Calculated properties

| Formula | Symmetry | System | Theory | Remark | Result |
|---|---|---|---|---|---|
| an isolated pair of neutral Ge and Br atoms | - | lowest electronic state found | scalar-relativistic r2SCAN | - | highest occupied molecular orbital energy at a separation of 0.6 Å -3.40 eV; highest occupied molecular orbital energy at a separation of 0.7 Å -2.30 eV; highest occupied molecular orbital energy at a separation of 0.8 Å -2.23 eV; highest occupied molecular orbital energy at a separation of 0.9 Å -2.24 eV; highest occupied molecular orbital energy at a separation of 1 Å -2.30 eV; highest occupied molecular orbital energy at a separation of 1.1 Å -2.38 eV |
| interstitial H in amorphous In-Ga-Zn-O with an In:Ga:Zn atomic ratio of 10:1:1 | - | 177-atom sample no. 1 | r²SCAN | a learned potential made the glass; the activation energy is too high, to judge by measurements | long-range Em from the lowest-energy site in the +1 charge state 1.66 eV |
| amorphous SiO2 surface at a coverage of 4.1 OH per nm² | - | O atom (in a molecule with no bond to the surface; bonded to H and P; donating an H bond to O) of intact adsorbed BuPO3H2, coverage 0.69 per nm² | r2SCAN ΔSCF on r2SCAN+rVV10 geometries | its lab check passed, but had no case like this; one small patch, and a learned potential made the glass; the surface is metastable, as it has a lower form | O 1s binding energy (referenced to the vacuum level of the adsorbate-free surface, calibrated to one measured line) 538.83 eV; O 1s binding energy shift relative to the substrate peak 0.63 eV; O 1s initial-state shift vs. the substrate line 0.27 eV; O 1s final-state shift vs. the substrate line 0.36 eV |
| gaseous BH2N(C(CH3)(NCH(CH3)2))(CH(CH3)2) | - | 10 Pa in 100 Pa of N2 | unimolecular rate theory on ωB97M-V//PBE0-D3(BJ) | this method missed its lab check on main-group rates; faster routes may be missing | decadic logarithm of the maximum total rate coefficient for single-step unimolecular decomposition in s⁻¹ at 100 °C -14.6; decadic logarithm of the maximum total rate coefficient for single-step unimolecular decomposition in s⁻¹ at 200 °C -7.6; decadic logarithm of the maximum total rate coefficient for single-step unimolecular decomposition in s⁻¹ at 300 °C -3.0; decadic logarithm of the maximum total rate coefficient for single-step unimolecular decomposition in s⁻¹ at 400 °C 0.2; conservative (lower-bound) decomposition temperature, total one-step unimolecular rate of 0.01 s⁻¹ 330 °C |
| rutile TiO2 with 2 Al for Ti and 1 O vacancy in 8 formula units | - | lowest arrangement found, (110) film at +2% biaxial strain, space group Cm | PBEsol | not checked against measurements | strain-induced energy change ΔE from the zero-stress state 33.8 meV per formula unit; average biaxial stress (+ tensile, − compressive) 8.1 GPa |
| surface reaction SiF3N(CH3)2* → SiF2N(CH3)2* + F* on the Si-terminated PtSi(011) surface (axes b < a < c) | - | - | harmonic transition-state theory on RPBE//rev-vdW-DF2 | - | log10 of the backward rate constant in site⁻¹ s⁻¹ at 300 °C and unit coverages -2.1; log10 of the fraction of gas-phase collisions with the surface that lead to reaction at 300 °C -13.7 |
| Co/Si-terminated CoSi(100) slab with Cl substituted for one of its top-layer Si atoms | - | Cl relaxes off the site | rev-vdW-DF2 | this method missed its lab check on pure metals; reference state: run without spin, though it may be magnetic | energy of segregation from the corresponding site 4.4 Å deep to this site (negative if favorable) -4.38 eV |
| gas-phase reaction SnCl2 + NH3 → SnCl(NH2) + HCl | - | - | CCSD(T)//PBE0-D3(BJ) | not checked against measurements | ΔrH(298 K) 75.1 kJ mol⁻¹ |
| the reaction NiCl2* + Si* → NiCl* + SiCl* on Ni/Si-terminated NiSi(111) | - | - | optB88-vdW//rev-vdW-DF2 | this method puts whole depositions too far uphill | reaction energy relative to isolated adsorbed species, without coadsorbate interactions -0.39 eV |
| isolated neutral Sn–La atom pair | - | lowest electronic state found, spin-unrestricted | scalar-relativistic r2SCAN | spin-contaminated, so the true ground state's may differ | number of spin-up minus spin-down electrons with the atoms 0.6 Å apart 1; number of spin-up minus spin-down electrons with the atoms 0.7 Å apart 1 |
| bare TiN(100) | - | reaction Si(nPr)(OMe)3 → C6H15O3Si* + H* (by C-H scission, with the H going to the surface's N; Si(nPr)(OMe)3 = trimethoxy(propyl)silane), 1.16 nm² cell, gas at 10 Pa | transition-state theory on r2SCAN+rVV10 | this method missed its lab check on sticking probabilities; crowded by its periodic images; the product can fall back, so it assumes a further step that takes 1 s; with estimated vibrations | common logarithm of the net per-site reaction rate in s⁻¹ at 150 °C, competition from other reactions ignored -12.5; common logarithm of the net per-site reaction rate in s⁻¹ at 250 °C, competition from other reactions ignored -9.8; common logarithm of the net per-site reaction rate in s⁻¹ at 350 °C, competition from other reactions ignored -8.3; common logarithm of the net per-site reaction rate in s⁻¹ at 450 °C, competition from other reactions ignored -9.3 |
| GaAs | F-43m | substitutional Sb on the As site at the (111) intrinsic stacking fault, charge 0, relative to its site in the bulk | r2SCAN (VASP) | not checked against measurements | site energy E_site in hexagonal (ABA) stacking at a distance of 0.4 Å from the central plane of the fault in the anion-face direction -0.027 eV; E_seg (hexagonal stacking, 2.9 Å from the fault midplane toward the cation face) -0.019 eV; site energy E_site in cubic (ABC) stacking at a distance of 3.7 Å from the central plane of the fault in the anion-face direction -0.007 eV; site energy E_site in cubic (ABC) stacking at a distance of 10.2 Å from the central plane of the fault in the anion-face direction 0.000 eV |
| amorphous oxide with a metal composition of In:Ga:Zn = 1:3:6 | - | Ga atom (with a share of the trapped electrons; neighbours O at 1.84, 1.93 and 1.95 Å; nearest metal Zn at 2.34 Å; 1.53 Å from the defect) at an O vacancy (charge 0; the missing O was bonded to 1 Ga and 2 Zn; nearest metals Ga at 1.5 Å, Zn at 1.6 Å, Zn at 2.6 Å, Ga at 2.9 Å and Zn at 3.7 Å) | r²SCAN | such values missed their lab check; a learned potential made the glass; includes a lasting rearrangement of the glass | ⁷¹Ga quadrupole coupling C_Q (eQV_zz/h) -31.1 MHz; quadrupolar asymmetry parameter ηQ 0.21 |
| clean germanium (001) surface with a 2×1 reconstruction | - | reaction BH3(g) → BH2* + H* (dissociative adsorption; BH2 goes to the Sn atom and H to the Ge atom) at the two atoms of one dimer (bare Ge and bare Sn), 2.56 nm² cell | RPBE//r2SCAN+rVV10 | r2SCAN+rVV10 missed its lab check on barriers | relative energy of the transition state (zero = separated reactants) -0.40 eV; activation energy of the reverse reaction 0.19 eV |
| peroxide defect formed by hole self-trapping (charge state +2) in a-InGaZnO4 | - | - | DD-PBE0 | a learned potential made the glass; not checked against measurements, and a related check on crystals missed | σ[ε(+2/0)] across sites at the VBM 0.17 eV; σ[ε(+2/0) − Ev] across sites at the VBM 0.17 eV |
| N on O's site in amorphous In-Ga oxide (In:Ga = 2:1) | - | at an O site originally bonded to Ga at 1.92 Å, Ga at 1.93 Å, In at 2.12 Å, In at 2.17 Å, Fermi level at the conduction band minimum, against ½N2 and ½O2 | HSE06 | a learned potential made the glass; not checked against measurements, and a related check on crystals missed; a single hole may be bound too weakly; one site in one model | ΔEf (charge 0) 5.15 eV |